Computed values

HSE06 hybrid DFT run on AgAl5 (space group P-62m) finished: V/N = 17 Å³/atom
DFT (PBEsol) run on Sn3Si6C (space group Imm2) finished: V/N = 22 Å³/atom
r2SCAN meta-GGA run on Au2RuBr6 (space group R-3) (remark: doubtful: it includes the strain energy of another functional's geometry) finished: formation energy per atom = -0.3 eV per atom
r2SCAN meta-GGA run on LaYO2Se (space group I4mm) finished: cell parameter a = 3.920 Å, unit cell dimension c = 12.47 Å, ρ = 5.873 g/cm3, average distance from each atom to its closest neighbor = 2.485 Å, average distance d_avg from Se to the 22 nearest atoms = 3.672 Å